Computed values

[one-shot HSE06 on r2SCAN+rVV10 orbitals and geometries] free-standing rutile (P42/mnm) TiO₂(100) slab with 6 cation layers, 2×2 supercell of 54 Å², on each face 1 O sites each replaced by 2 Cl (remark: not checked against measurements; these methods wrongly put other TiO2 phases below rutile): energy with respect to rutile-structured (P42/mnm) bulk and isolated gas-phase HCl and H₂O at 0 K = 169.3 meV per cation